Ga2AlAs3 (R3) by r2SCAN+D3(BJ)-ATM => computed largest E_g near the Fermi energy 1.213 eV, computed E_LUMO − E_HOMO 1.213 eV
VGaO3(010) surface (No. 63), 18.1 Å thick film by PET-OMat-S (machine-learned potential) (remark: not the ground state) => surface energy per unit area 0.78 J m⁻²
Co6BSn2(111) surface (No. 225), 4.3 Å thick film by hybrid DFT (HSE06) => computed bandgap 0.00 eV
Rb2KPdF6 (I4/m), neutral Rb vacancy, 30-atom cell by DFT (r2SCAN) => average displacement of first-nearest-neighbor atoms away from the defect site 0.089 Å, largest atomic shift in the host crystal 0.282 Å